gallium at the coincidence-lattice interface between the (110) face of Mo and the (001) face of TiN, 1 solute per 0.84 nm², 12:10 surface unit cell match, twist angle 26.2°, TiN strain -1.9% and -4.1% by r2SCAN (remark: this method missed its lab check; an idealized interface, with no sites tried inside the TiN; the fracture surfaces are metastable) → Rice-Wang change in the work of separation per solute atom (negative if embrittling) (solute on the TiN fracture surface) 1.71 eV, change in the work of separation per area (solute on the TiN fracture surface) 0.33 J/m²
HZO (HfZrO4) in Pc, O vacancy defect adjacent to a La-on-Zr substitution, at an O site coordinated by 1 Hf and 2 Zr (mean distance 2.11 Å), magnetic moment 0 μB in charge state -1 and 1 μB in charge state -2 by r2SCAN (remark: one charge is never the lowest (negative U); from an extrapolated curve; such values missed their lab check) → relaxation energy (charge -2, from the geometry of charge -1) 0.68 eV, Huang Rhys factor (charge -2, from the geometry of charge -1) 18
gallium phosphide (GaP), P vacancy defect adjacent to a Te-on-P substitution, charge +1, spin 1/2, about C1 symmetry, nucleus: P with 4 Ga at 2.33 to 2.37 Å, 2.37 Å from the atom with the most spin by r2SCAN on HSE06 geometries (remark: this charge is never the stable one) → net spin on the atom (in its Voronoi cell) 0.063 electrons
the reaction H2* + Cl* → HCl* + H* on Al/Ir-terminated IrAl(110) precovered with 7.8 Cl per nm², 1.02 nm² cell by r2SCAN+rVV10//rev-vdW-DF2 (remark: not checked against measurements; the layer rearranges into a higher form than its reference, and a lower one may exist) → reaction energy (each species adsorbed separately) -0.68 eV
2H-tungsten disulfide, C-on-S substitution adjacent to a C-on-S substitution, 2H polytype, at the measured lattice, charge -1, D3h symmetry, local vibrational mode: the 4th highest of 5, shared by the defect's C and C by r2SCAN → isotope shift of the harmonic wavenumber (¹³C in place of ¹²C at both of the defect's C) -17.0 cm-1
homogeneous gas-phase step Pt(2,4-pentanedionate)2 + O ⟶ Pt(CH3C(O)CHC(CH2)O)(2,4-pentanedionate) + OH, acac: acetylacetonate by PW6B95-D3(BJ)//ωB97X-D3(BJ) (remark: the same calculation in ωB97M-V missed its lab check on activation energies) → activation enthalpy at 298 K (from separated reactants, triplet path) 5.8 kJ/mol
RuCp2 adsorbed on AlN(10-10), with one F on each top Al and one H on each top N, adsorbed without dissociation, 1.08/nm² by RPBE-D3//r2SCAN+rVV10 (remark: not checked against measurements) → adsorption energy (negative if bound) -0.47 eV
amorphous In-Zn mixed oxide with a molar In-to-Zn ratio of 1:1, metal with a share of the trapped electrons at interstitial H (charge -1; with two electrons trapped on metals) by HSE06 on r2SCAN geometries (remark: such values missed their lab check; a learned potential made the glass; most sites may ionize in a larger cell; most sites include a lasting rearrangement of the glass; most sites are probably less stable than at charge +1) → size of the quadrupole coupling C_Q of ⁶⁷Zn (mean over 13 sites where that is Zn) 17.2 MHz, size of the quadrupole coupling C_Q of ⁶⁷Zn (lowest of 13 sites where that is Zn) 9.9 MHz, size of the quadrupole coupling C_Q of ⁶⁷Zn (highest of 13 sites where that is Zn) 29.6 MHz, scatter (1σ) of the size of the quadrupole coupling C_Q of ⁶⁷Zn (over 13 sites where that is Zn) 6.2 MHz
a-In–Ga–Zn–O with cation ratio In:Ga:Zn = 1:3:2, Ga atom (neighbours O at 1.82, 1.84 and 1.86 Å; H at 1.60 Å; nearest metal Zn at 2.99 Å; 1.6 Å from the defect) at an O vacancy with one H 2.2 Å away (charge -1; as H on metal; the missing O was bonded to 3 Ga; the metals nearest to the vacant site are Ga at 1.6 Å, Ga at 1.6 Å, Ga at 2.5 Å, Ga at 3.2 Å and Ga at 3.3 Å) by HSE06 on r2SCAN geometries (remark: such values missed their lab check; a learned potential made the glass; metals trap two of the electrons, and in HSE06 such forms are almost never as stable as charge +1; the sign means little, as η is near 1) → quadrupole coupling C_Q of ⁷¹Ga 9.1 MHz, field-gradient asymmetry η 0.96
grain-boundary diffusion of Cu in the fcc Rh Σ5 (001) twist boundary by PBEsol (remark: the same calculation in r2SCAN missed its lab check) → migration barrier of the pair of substitutional Cu and a vacancy on Rh sites (along [310]) 0.58 eV, migration barrier of the pair of substitutional Cu and a vacancy on Rh sites (along [-130]) 0.57 eV
germanium (Ge), O interstitial defect adjacent to N at a substitutional site, at the measured lattice, charge 0, C1 symmetry, local vibrational mode: the 4th highest of 4 by r2SCAN (remark: the cell may be too small) → harmonic wavenumber 433 cm-1, harmonic wavenumber (¹⁸O in place of ¹⁶O at the defect's O) 420 cm-1, harmonic wavenumber (¹⁵N in place of ¹⁴N at the defect's N) 432 cm-1
IrAl(001)/KNbO3(001)/IrAl(001) capacitor (P4mm film, Ir-terminated electrodes) under short-circuit boundary conditions, 16 cation planes thick, ending in NbO2 below and KO above, CsCl-type IrAl strained to fit the film, abrupt single-domain model, polarized toward the top interface, reached by spontaneous reversal from the opposite polarity by PBEsol with a finer k-mesh on r2SCAN+rVV10 geometries (remark: the same calculation in HSE06 missed its lab check; the electrode is strained by up to 6.1%; sensitive to the k-mesh; carriers spilled into the film in r2SCAN+rVV10, so barriers and fields reflect a pinned band edge, not the interface) → electron barrier (interface that the polarization points away from) 0.06 eV, electron barrier (interface that the polarization points toward) -0.16 eV, hole barrier (interface that the polarization points away from) 1.49 eV, hole barrier (interface that the polarization points toward) 1.71 eV